Relaxed structures from a DFT study of CH3CH(CH2)CH3 adsorbed on Al/Cu-terminated θ-CuAl2(101)

They can include metastable forms and reference structures, such as a clean host or a free molecule. Learned potentials proposed many of the starting structures, and made any amorphous part.

A slab (Al48C4Cu24H9), relaxed in rev-vdW-DF2 with the first 30 atoms held:
85
Lattice="12.0884 0 0 -3.0221 11.6434 0 0 0 25" pbc="T T F"
Al 3.979 2.763 6
Al 10.023 2.763 6
Al 0.957 6.644 6
Al 7.001 6.644 6
Al -2.065 10.525 6
Al 3.979 10.525 6
Cu 0 1.254 6.348
Cu 6.044 1.254 6.348
Cu 3.022 5.135 6.348
Cu 9.066 5.135 6.348
Cu 0 9.016 6.348
Cu 6.044 9.016 6.348
Al 0.957 3.626 6.696
Al 7.001 3.626 6.696
Al 3.979 7.507 6.696
Al 10.023 7.507 6.696
Al 0.957 11.388 6.696
Al 7.001 11.388 6.696
Al 2.065 1.235 7.896
Al 8.11 1.235 7.896
Al -0.957 5.116 7.896
Al 5.088 5.116 7.896
Al 2.065 8.997 7.896
Al 8.11 8.997 7.896
Cu 3.022 3.607 8.244
Cu 9.066 3.607 8.244
Cu 0 7.488 8.244
Cu 6.044 7.488 8.244
Cu 3.022 11.369 8.244
Cu 9.066 11.369 8.244
Al 5.063 2.076 8.588
Al 11.119 2.087 8.59
Al 2.043 5.957 8.591
Al 8.082 5.953 8.582
Al -0.997 9.837 8.589
Al 5.096 9.852 8.627
Al 6.997 3.569 9.746
Al 10.043 7.425 9.713
Al 0.961 11.322 9.75
Al 0.974 3.565 9.762
Al 3.986 7.439 9.758
Al 7.03 11.367 9.764
Cu 2.999 2.034 10.144
Cu 9.038 2.062 10.124
Cu -0.012 5.915 10.148
Cu 6.021 5.919 10.144
Cu 3.006 9.803 10.142
Cu 9.028 9.81 10.196
Al 0.949 0.485 10.519
Al 6.974 0.525 10.481
Al 3.97 4.372 10.507
Al 10.045 4.371 10.489
Al 0.991 8.23 10.499
Al 7.006 8.243 10.519
Al 11.064 1.994 11.644
Al 8.062 5.822 11.632
Al -0.96 9.744 11.567
Al 5.027 9.785 11.647
Al 5.024 2.002 11.659
Al 2.015 5.871 11.659
Cu 3.044 0.414 12.031
Cu 9.023 0.46 11.98
Cu 0.032 4.281 12.033
Cu 6.042 4.304 12.031
Cu 9.133 8.093 11.951
Cu 3.05 8.187 12.033
Al 1.656 2.49 12.345
Al 7.696 2.545 12.333
Al 4.671 6.387 12.343
Al 1.67 10.275 12.341
Al 7.67 10.34 12.331
Al -1.343 6.331 12.364
H 8.982 9.03 14.178
C 8.481 10.019 14.153
H -2.785 10.761 14.186
H 5.762 9.269 14.555
H 9.343 0.155 14.704
H 6.875 8.08 15.273
C 6.466 9.096 15.389
C 7.574 10.15 15.389
H 10.821 0.676 15.547
C 7.002 11.559 15.54
H 5.883 9.126 16.322
H 8.214 9.955 16.273
H 9.449 0.012 16.474

A slab (Al48C4Cu24H9), relaxed in rev-vdW-DF2 with the first 30 atoms held:
85
Lattice="12.0884 0 0 -3.0221 11.6434 0 0 0 25" pbc="T T F"
Al 3.979 2.763 6
Al 10.023 2.763 6
Al 0.957 6.644 6
Al 7.001 6.644 6
Al -2.065 10.525 6
Al 3.979 10.525 6
Cu 0 1.254 6.348
Cu 6.044 1.254 6.348
Cu 3.022 5.135 6.348
Cu 9.066 5.135 6.348
Cu 0 9.016 6.348
Cu 6.044 9.016 6.348
Al 0.957 3.626 6.696
Al 7.001 3.626 6.696
Al 3.979 7.507 6.696
Al 10.023 7.507 6.696
Al 0.957 11.388 6.696
Al 7.001 11.388 6.696
Al 2.065 1.235 7.896
Al 8.11 1.235 7.896
Al -0.957 5.116 7.896
Al 5.088 5.116 7.896
Al 2.065 8.997 7.896
Al 8.11 8.997 7.896
Cu 3.022 3.607 8.244
Cu 9.066 3.607 8.244
Cu 0 7.488 8.244
Cu 6.044 7.488 8.244
Cu 3.022 11.369 8.244
Cu 9.066 11.369 8.244
Al 5.045 2.074 8.588
Al 11.136 2.089 8.624
Al 2.053 5.969 8.589
Al 8.089 5.957 8.591
Al -0.979 9.837 8.584
Al 5.066 9.838 8.593
Al 7.006 3.558 9.749
Al 10.025 7.449 9.749
Al 0.972 11.313 9.73
Al 0.983 3.603 9.762
Al 3.995 7.448 9.758
Al 7.009 11.321 9.76
Cu 9.048 2.039 10.144
Cu -0.025 5.939 10.126
Cu 6.024 5.915 10.142
Cu 3.008 9.796 10.147
Cu 9.043 9.799 10.144
Cu 2.98 2.048 10.196
Al 0.96 0.479 10.508
Al 7.035 0.465 10.498
Al 3.97 4.366 10.522
Al 10.006 4.399 10.481
Al 0.982 8.248 10.487
Al 6.995 8.251 10.507
Al 5.085 1.983 11.558
Al 2 5.869 11.648
Al -0.997 9.708 11.621
Al 11.052 2.016 11.665
Al 8.053 5.882 11.654
Al 5.036 9.746 11.659
Cu 3.088 0.348 11.984
Cu 9.088 0.418 12.036
Cu -0.034 4.337 11.989
Cu 6.074 4.299 12.028
Cu 3.052 8.16 12.033
Cu 9.073 8.184 12.03
Al 1.579 2.535 12.326
Al 7.71 2.507 12.345
Al -1.366 6.414 12.342
Al 4.685 6.381 12.338
Al 7.694 10.265 12.344
Al 1.679 10.212 12.361
H 3.935 3.345 13.961
H 2.757 0.942 14.095
C 2.276 1.946 14.127
H 1.855 4.633 14.609
H 1.387 1.803 14.77
C 3.26 2.956 14.754
H 4.734 1.461 15.358
C 2.514 4.15 15.35
H 3.216 4.912 15.723
C 4.151 2.283 15.802
H 4.86 3.003 16.241
H 1.881 3.827 16.193
H 3.539 1.863 16.617

A slab (Al48C4Cu24H9), relaxed in rev-vdW-DF2 with the first 30 atoms held:
85
Lattice="12.0884 0 0 -3.0221 11.6434 0 0 0 25" pbc="T T F"
Al 3.979 2.763 6
Al 10.023 2.763 6
Al 0.957 6.644 6
Al 7.001 6.644 6
Al -2.065 10.525 6
Al 3.979 10.525 6
Cu 0 1.254 6.348
Cu 6.044 1.254 6.348
Cu 3.022 5.135 6.348
Cu 9.066 5.135 6.348
Cu 0 9.016 6.348
Cu 6.044 9.016 6.348
Al 0.957 3.626 6.696
Al 7.001 3.626 6.696
Al 3.979 7.507 6.696
Al 10.023 7.507 6.696
Al 0.957 11.388 6.696
Al 7.001 11.388 6.696
Al 2.065 1.235 7.896
Al 8.11 1.235 7.896
Al -0.957 5.116 7.896
Al 5.088 5.116 7.896
Al 2.065 8.997 7.896
Al 8.11 8.997 7.896
Cu 3.022 3.607 8.244
Cu 9.066 3.607 8.244
Cu 0 7.488 8.244
Cu 6.044 7.488 8.244
Cu 3.022 11.369 8.244
Cu 9.066 11.369 8.244
Al 5.044 2.074 8.588
Al 11.136 2.089 8.624
Al 2.053 5.969 8.59
Al 8.089 5.957 8.591
Al -0.979 9.837 8.584
Al 5.067 9.838 8.593
Al 7.006 3.557 9.749
Al 10.025 7.449 9.749
Al 0.972 11.313 9.73
Al 0.983 3.602 9.762
Al 3.996 7.448 9.759
Al 7.009 11.321 9.761
Cu 9.049 2.04 10.145
Cu -0.024 5.938 10.126
Cu 6.024 5.915 10.142
Cu 3.008 9.796 10.147
Cu 9.043 9.799 10.143
Cu 2.98 2.048 10.197
Al 0.96 0.48 10.508
Al 7.036 0.465 10.499
Al 3.97 4.366 10.522
Al 10.007 4.399 10.481
Al 0.983 8.247 10.486
Al 6.995 8.251 10.507
Al 5.085 1.982 11.558
Al -0.997 9.707 11.619
Al 11.054 2.016 11.665
Al 2 5.867 11.65
Al 8.053 5.881 11.654
Al 5.036 9.746 11.659
Cu 3.087 0.347 11.984
Cu 9.089 0.418 12.036
Cu -0.034 4.337 11.99
Cu 6.074 4.298 12.028
Cu 3.052 8.16 12.033
Cu 9.073 8.184 12.03
Al 1.584 2.541 12.329
Al 7.71 2.507 12.345
Al -1.366 6.413 12.343
Al 4.685 6.379 12.339
Al 7.695 10.265 12.344
Al 1.68 10.211 12.361
H 3.992 3.246 13.976
H 2.709 0.902 14.089
C 2.27 1.925 14.126
H 1.975 4.633 14.604
H 1.376 1.814 14.769
C 3.293 2.889 14.762
H 4.688 1.325 15.38
C 2.6 4.118 15.352
H 3.335 4.843 15.735
C 4.141 2.175 15.819
H 1.943 3.825 16.188
H 4.88 2.859 16.265
H 3.503 1.785 16.628

A slab (Al48C4Cu24H9), relaxed in rev-vdW-DF2 with the first 30 atoms held:
85
Lattice="12.0884 0 0 -3.0221 11.6434 0 0 0 25" pbc="T T F"
Al 3.979 2.763 6
Al 10.023 2.763 6
Al 0.957 6.644 6
Al 7.001 6.644 6
Al -2.065 10.525 6
Al 3.979 10.525 6
Cu 0 1.254 6.348
Cu 6.044 1.254 6.348
Cu 3.022 5.135 6.348
Cu 9.066 5.135 6.348
Cu 0 9.016 6.348
Cu 6.044 9.016 6.348
Al 0.957 3.626 6.696
Al 7.001 3.626 6.696
Al 3.979 7.507 6.696
Al 10.023 7.507 6.696
Al 0.957 11.388 6.696
Al 7.001 11.388 6.696
Al 2.065 1.235 7.896
Al 8.11 1.235 7.896
Al -0.957 5.116 7.896
Al 5.088 5.116 7.896
Al 2.065 8.997 7.896
Al 8.11 8.997 7.896
Cu 3.022 3.607 8.244
Cu 9.066 3.607 8.244
Cu 0 7.488 8.244
Cu 6.044 7.488 8.244
Cu 3.022 11.369 8.244
Cu 9.066 11.369 8.244
Al 5.059 2.071 8.582
Al 11.109 2.077 8.591
Al 2.072 5.97 8.627
Al 8.071 5.956 8.591
Al -0.98 9.838 8.591
Al 5.075 9.85 8.591
Al 7.019 3.544 9.711
Al 0.955 11.331 9.749
Al 0.963 3.559 9.759
Al 10.027 7.441 9.751
Al 4.006 7.488 9.763
Al 7.017 11.329 9.762
Cu 2.998 2.038 10.145
Cu 9.053 2.035 10.149
Cu -0.016 5.923 10.144
Cu 2.994 9.824 10.123
Cu 9.042 9.796 10.145
Cu 6.008 5.927 10.19
Al 0.948 0.489 10.507
Al 7.022 0.489 10.492
Al 3.98 4.362 10.52
Al 10.052 4.353 10.5
Al 6.989 8.249 10.52
Al 0.932 8.288 10.479
Al 5.04 1.943 11.633
Al 8.097 5.861 11.585
Al 11.08 1.99 11.658
Al 2.004 5.909 11.653
Al -1.021 9.761 11.66
Al 5.012 9.753 11.657
Cu 3.023 0.42 12.032
Cu 9.094 0.401 12.034
Cu 6.107 4.216 11.952
Cu 0.027 4.306 12.033
Cu 2.978 8.223 11.981
Cu 9.085 8.176 12.031
Al 1.647 2.503 12.343
Al -1.354 6.395 12.342
Al 4.657 6.455 12.319
Al 1.655 10.299 12.344
Al 7.697 10.254 12.345
Al 7.723 2.459 12.364
C 5.359 6.268 14.191
H 6.156 7.039 14.221
H 2.815 5.151 14.445
H 5.869 5.303 14.376
H 3.72 7.416 15.009
C 4.308 6.517 15.285
C 3.343 5.336 15.396
H 3.89 4.413 15.654
H 2.581 5.508 16.171
C 4.985 6.794 16.632
H 5.649 7.669 16.571
H 5.593 5.929 16.943
H 4.239 6.985 17.42

A slab (Al48C4Cu24H9), relaxed in rev-vdW-DF2 with the first 30 atoms held:
85
Lattice="12.0884 0 0 -3.0221 11.6434 0 0 0 25" pbc="T T F"
Al 3.979 2.763 6
Al 10.023 2.763 6
Al 0.957 6.644 6
Al 7.001 6.644 6
Al -2.065 10.525 6
Al 3.979 10.525 6
Cu 0 1.254 6.348
Cu 6.044 1.254 6.348
Cu 3.022 5.135 6.348
Cu 9.066 5.135 6.348
Cu 0 9.016 6.348
Cu 6.044 9.016 6.348
Al 0.957 3.626 6.696
Al 7.001 3.626 6.696
Al 3.979 7.507 6.696
Al 10.023 7.507 6.696
Al 0.957 11.388 6.696
Al 7.001 11.388 6.696
Al 2.065 1.235 7.896
Al 8.11 1.235 7.896
Al -0.957 5.116 7.896
Al 5.088 5.116 7.896
Al 2.065 8.997 7.896
Al 8.11 8.997 7.896
Cu 3.022 3.607 8.244
Cu 9.066 3.607 8.244
Cu 0 7.488 8.244
Cu 6.044 7.488 8.244
Cu 3.022 11.369 8.244
Cu 9.066 11.369 8.244
Al 5.066 2.076 8.591
Al 11.12 2.088 8.589
Al 2.044 5.957 8.593
Al 8.087 5.956 8.584
Al -1 9.836 8.589
Al 5.091 9.851 8.624
Al 7.002 3.568 9.749
Al 10.038 7.432 9.729
Al 0.961 11.32 9.749
Al 0.973 3.567 9.758
Al 3.986 7.44 9.76
Al 7.027 11.366 9.762
Cu 3.001 2.034 10.142
Cu 9.041 2.058 10.126
Cu -0.014 5.916 10.147
Cu 6.021 5.918 10.144
Cu 3.003 9.802 10.144
Cu 9.024 9.81 10.197
Al 0.948 0.485 10.522
Al 6.983 0.519 10.48
Al 3.972 4.37 10.507
Al 10.047 4.368 10.487
Al 0.99 8.229 10.499
Al 7.004 8.242 10.508
Al 11.066 1.988 11.646
Al 8.069 5.827 11.621
Al -0.961 9.745 11.561
Al 5.03 2.001 11.655
Al 2.013 5.865 11.659
Al 5.007 9.778 11.664
Cu 3.05 0.417 12.029
Cu 9.03 0.456 11.988
Cu 0.029 4.28 12.033
Cu 6.05 4.303 12.03
Cu 9.131 8.11 11.983
Cu 3.043 8.18 12.036
Al 1.662 2.499 12.339
Al 7.699 2.533 12.342
Al 4.672 6.385 12.344
Al 1.665 10.269 12.345
Al 7.622 10.299 12.326
Al -1.343 6.331 12.362
H -2.122 11.11 13.992
H 8.79 8.712 14.102
C 8.305 9.713 14.133
H 10.9 0.762 14.594
H 7.409 9.565 14.767
C 9.276 10.726 14.773
C 11.542 0.28 15.35
H -1.353 9.232 15.416
H 0.149 1.041 15.736
C -1.944 10.058 15.844
H 7.869 11.604 16.181
H -1.244 10.779 16.294
H 9.515 9.643 16.648
